DFT results

r2SCAN+rVV10 run on Na2MgZr(PO4)2(SO4) (Cc) finished: magnetization M = 0.0 μ_B/atom
r²SCAN run on GaIrO4 (Cmmm) finished: magnetization M = 0.0 μ_B/atom
r2SCAN+rVV10 run on Cs2Tb6N2Te7 (C2/m) (remark: 4f moments left out) finished: magnetization M = 0.0 μ_B/atom
HSE06+D3 run on AgCuCdSiSe4 (I-4) finished: magnetization M = 0.0 μ_B/atom
r²SCAN run on Ni3ZnSi2 (P1) finished: magnetization M = 0.0 μ_B/atom
HSE06+D3 run on zinc-blende InP (F-43m) finished: magnetization M = 0.0 μ_B/atom
HSE run on melilite-type Ba2ZnGe2O7 finished: magnetization M = 0.0 μ_B/atom
r²SCAN run on Y4IrTe (Pnma) (remark: the magnetic order is undecided) finished: magnetization M = 0.1 μ_B/atom
OFR2 run on Ta2Mn (I4/mmm) finished: magnetization M = 0.0 μ_B/atom
r²SCAN run on Sr2Ir2Ge (Immm) finished: magnetization M = 0.0 μ_B/atom
r²SCAN run on Hf3O (R-3c) finished: magnetization M = 0.0 μ_B/atom
r²SCAN run on GdB2C2 (P4/mbm) finished: magnetization M = 0.0 μ_B/atom
r2SCAN+U run on Mg3MnO4 (R-3m) finished: magnetization M = 0.0 μ_B/atom
r²SCAN run on Li6BaPt6 (Immm) finished: magnetization M = 0.0 μ_B/atom
HSE run on Ho2SeS2 (Fddd) (remark: 4f moments left out) finished: magnetization M = 0.0 μ_B/atom
r²SCAN run on Nd2Pd2Ag (P4/mbm) (remark: 4f moments left out) finished: magnetization M = 0.0 μ_B/atom
r²SCAN run on ScPt2 (Fd-3m) finished: magnetization M = 0.0 μ_B/atom
HSE06+D3 run on stannite Cu2CdSiTe4 (I-42m) finished: magnetization M = 0.0 μ_B/atom
r²SCAN run on ordered W0.875Mo0.125 (Im-3m) finished: magnetization M = 0.0 μ_B/atom
r²SCAN run on AgHg2InS4 (Cm) finished: magnetization M = 0.0 μ_B/atom
r²SCAN run on Zn2V2O7 (P21/c) finished: magnetization M = 0.0 μ_B/atom
r²SCAN run on BaPtO3 (Pm-3m) finished: magnetization M = 0.0 μ_B/atom
r²SCAN run on Y3Si5ON9 (Pbcm) finished: magnetization M = 0.0 μ_B/atom
r²SCAN run on Dy2O2Te (I4/mmm) (remark: 4f moments left out) finished: magnetization M = 0.0 μ_B/atom